DFT results

With r²SCAN, we obtain for AgGa4Bi (C2/m) a width of the energy range where the principal components of Re ε differ in sign of 0.00 eV and an average imaginary part of the interband relative permittivity (800–2500 nm) of 74.
Calculations on LaNi4Zn2 (I4/mmm) with r²SCAN yield a width of the energy range where the principal components of Re ε differ in sign of 0.00 eV and an average imaginary part of the interband relative permittivity (800–2500 nm) of 47.
With r²SCAN, we obtain for Y2MnPdC (P4/mmm) a width of the energy range where the principal components of Re ε differ in sign of 0.00 eV and an average imaginary part of the interband relative permittivity (800–2500 nm) of 26.
Calculations on SrAgGa2 (Cmcm) with r²SCAN yield a width of the energy range where the principal components of Re ε differ in sign of 0.00 eV and an average imaginary part of the interband relative permittivity (800–2500 nm) of 36.
Calculations on Ti5NiPd4 (P4/mmm) with r²SCAN yield a width of the energy range where the principal components of Re ε differ in sign of 0.00 eV and an average imaginary part of the interband relative permittivity (800–2500 nm) of 40.
Calculations on BaMgPdZn2 (Imm2) with r²SCAN yield a width of the energy range where the principal components of Re ε differ in sign of 0.00 eV and an average imaginary part of the interband relative permittivity (800–2500 nm) of 48.
With r²SCAN, we obtain for MnCo2Al4 (R-3m) a width of the energy range where the principal components of Re ε differ in sign of 0.33 eV and an average imaginary part of the interband relative permittivity (800–2500 nm) of 26.
Calculations on Ni5GaSi (P4/mmm) with r²SCAN yield a width of the energy range where the principal components of Re ε differ in sign of 0.00 eV and an average imaginary part of the interband relative permittivity (800–2500 nm) of 49.
Calculations on Mg2In8Ga (P4/mmm) with r²SCAN yield a width of the energy range where the principal components of Re ε differ in sign of 0.00 eV and an average imaginary part of the interband relative permittivity (800–2500 nm) of 85.
With r²SCAN, we obtain for Y2MgCu (Cmcm) a width of the energy range where the principal components of Re ε differ in sign of 0.00 eV and an average imaginary part of the interband relative permittivity (800–2500 nm) of 35.
With r²SCAN, we obtain for La2Mg2In3 (Cmcm) a width of the energy range where the principal components of Re ε differ in sign of 0.00 eV and an average imaginary part of the interband relative permittivity (800–2500 nm) of 27.
With r²SCAN, we obtain for YbNiGa2 (Cmcm) a width of the energy range where the principal components of Re ε differ in sign of 0.00 eV and an average imaginary part of the interband relative permittivity (800–2500 nm) of 39.
With r²SCAN+rVV10, we obtain for Rb2Pd2Hg (R-3m) a width of the energy range where the principal components of Re ε differ in sign of 0.10 eV and an average imaginary part of the interband relative permittivity (800–2500 nm) of 8.7.
With r²SCAN, we obtain for ScMn4Al8 (I4/mmm) a width of the energy range where the principal components of Re ε differ in sign of 0.00 eV and an average imaginary part of the interband relative permittivity (800–2500 nm) of 42.
With r²SCAN, we obtain for Y2PtAuIn4 (Amm2) a width of the energy range where the principal components of Re ε differ in sign of 0.00 eV and an average imaginary part of the interband relative permittivity (800–2500 nm) of 27.
With r²SCAN, we obtain for Sc5Ni2RhIn2 (P4/mbm) a width of the energy range where the principal components of Re ε differ in sign of 0.00 eV and an average imaginary part of the interband relative permittivity (800–2500 nm) of 43.
Calculations on Pt3GeBi5 (P31m) with r²SCAN+rVV10 yield a width of the energy range where the principal components of Re ε differ in sign of 0.00 eV and an average imaginary part of the interband relative permittivity (800–2500 nm) of 44.
Calculations on Ag3Zn4In (Pmma) with r²SCAN yield a width of the energy range where the principal components of Re ε differ in sign of 0.00 eV and an average imaginary part of the interband relative permittivity (800–2500 nm) of 34.
With r²SCAN, we obtain for BaPd3Au2 (P6/mmm) a width of the energy range where the principal components of Re ε differ in sign of 0.00 eV and an average imaginary part of the interband relative permittivity (800–2500 nm) of 18.
With r²SCAN, we obtain for Ca2Au2Al (C2/c) a width of the energy range where the principal components of Re ε differ in sign of 0.00 eV and an average imaginary part of the interband relative permittivity (800–2500 nm) of 39.
With r²SCAN, we obtain for CaMgAuGa (Amm2) a width of the energy range where the principal components of Re ε differ in sign of 0.00 eV and an average imaginary part of the interband relative permittivity (800–2500 nm) of 37.
Calculations on RhPtBi2 (P-3m1) with r²SCAN yield a width of the energy range where the principal components of Re ε differ in sign of 0.00 eV and an average imaginary part of the interband relative permittivity (800–2500 nm) of 45.
With r²SCAN, we obtain for ScHfGa6 (P4/mmm) a width of the energy range where the principal components of Re ε differ in sign of 0.00 eV and an average imaginary part of the interband relative permittivity (800–2500 nm) of 39.
Calculations on MgGa9Al2 (P4/mmm) with r²SCAN yield a width of the energy range where the principal components of Re ε differ in sign of 0.00 eV and an average imaginary part of the interband relative permittivity (800–2500 nm) of 118.